## a-GaZnO (Ga:Zn = 1:1), O atom (neighbours Ga at 1.85 Å (which has 4 O), Zn at 1.89 Å (4 O), Zn at 1.98 Å (4 O), Ga at 2.17 Å (5 O); 2.5 Å from the defect) at interstitial H (charge -1; as H on metal; nearest metals Ga at 1.6 Å, Zn at 2.2 Å, Ga at 2.5 Å, Zn at 2.9 Å and Zn at 3.0 Å)
HSE06 on r2SCAN geometries results
remark: such values missed their lab check; a learned potential made the glass; usually not the lowest form at this charge
oxygen-17 quadrupolar coupling C_Q: -2.19 MHz
EFG asymmetry parameter η: 0.65